First-principles data

harmonic transition-state theory on RPBE//rev-vdW-DF2 predicts that the elementary step Ru(acac)2(CO)2* → Ru(acac)2(CO)* + CO* on Ru(0001) with 15.7 Zn nm⁻² preadsorbed (1.59 nm² cell, acac: acetylacetonate) (remark: may be too fast, as any rise to the separated fragments isn't counted) has a base-10 logarithm of the reactive sticking coefficient at 300 °C of -37.9. harmonic transition-state theory on r2SCAN+rVV10//rev-vdW-DF2 gives the reaction Mo(PhEt)2* → Mo(cyclo[C(CHCH3)CHCHCHCHCH])(PhEt)* + H* on Mo(321) precovered with 0.6 PhEt per nm² (1.67 nm² cell, PhEt: ethylbenzene) (remark: the same calculation in rev-vdW-DF2 missed its lab check on clean surfaces' barriers; any barrier to entering the layer is left out; may be too fast, as any rise to the separated fragments isn't counted) a log10 of the reactive sticking probability at 300 °C, assuming no blocking by the layer of 0.0. harmonic transition-state theory on r2SCAN+rVV10//rev-vdW-DF2 gives Ir(CH2CHCH2)3* dissociation into Ir(CH2CHCH2)2* and CH2CHCH2* on Ir(211) with 7.7 preadsorbed CO per nm² (supercell area of 1.82 nm²) (remark: the same calculation in rev-vdW-DF2 missed its lab check on clean surfaces' barriers; any barrier to entering the layer is left out; may be too fast, as any rise to the separated fragments isn't counted) a log10 of the reactive sticking probability at 300 °C, assuming no blocking by the layer of 0.0. harmonic transition-state theory on rev-vdW-DF2 gives the reaction Rh(cod)(Cp)* → Rh(cyclo[CH2CH2CHCHCH2CHCHCH])(Cp)* + H* on Rh(211) precovered with 11.2 H per nm² (1.78 nm² cell, cod: 1,5-cyclooctadiene) (remark: this method missed its lab check on clean surfaces' barriers; the barrier may be too high, as the path starts above the reactants' lowest state; may be too fast, as any rise to the separated fragments isn't counted) a log10 of the reactive sticking probability at 300 °C, assuming no blocking by the layer of 0.0.